Simulation summary

Crystal & Space group & Case & Functional & Result \\
\hline
Sn$_3$As$_2$Te$_2$S$_4$ & R$\bar{3}$m, rhombohedral & hole transport & HSE06+SOC & thermopower S with 1e+21 carriers/cm³ at 600 K 65 μV K⁻¹ \\
antifluorite dipotassium hexachloroplatinate & Fm$\bar{3}$m, no. 225 & p-type transport & HSE06+SOC & thermopower S with 1e+18 carriers/cm³ at 600 K 787 μV K⁻¹; thermopower S with 1e+19 carriers/cm³ at 600 K 588 μV K⁻¹; thermopower S with 1e+20 carriers/cm³ at 600 K 390 μV K⁻¹; thermopower S with 1e+21 carriers/cm³ at 600 K 190 μV K⁻¹ \\